Formula, Symmetry, System, Theory, Remark, Electron band mass [m0]
SSeSn, "Cc, #9", "ε_[010] = +0.8%, uniaxial", GLLB-SC, -, 0.36
Ca₂O₆TiZr, "Amm2, #38", -, WC, doubtful: it relaxed to a cell whose proportions differ from the given one's by over 8%, 0.74